Compound	Symmetry	Theory	Result
Ru₂FeGa	P4/mmm, no. 123	DFT-r2SCAN	main component Vzz of the EFG tensor at Ru -3.23 ×10²¹ V/m²; quadrupole asymmetry parameter for ruthenium 0.37; Ru quadrupolar coupling constant CQ (absolute value) 35.9 MHz; highest Ru NQR frequency 10.5 MHz; main component Vzz of the EFG tensor at Fe -0.98 ×10²¹ V/m²; quadrupole asymmetry parameter for iron 0.00
MnNiGa₂	P4/mmm, no. 123	DFT-r2SCAN	main component Vzz of the EFG tensor at Mn 5.05 ×10²¹ V/m²; quadrupole asymmetry parameter for manganese 0.00; Mn quadrupolar coupling constant CQ (absolute value) 40.3 MHz; highest Mn NQR frequency 12.1 MHz; main component Vzz of the EFG tensor at Ni 1.71 ×10²¹ V/m²; quadrupole asymmetry parameter for nickel 0.00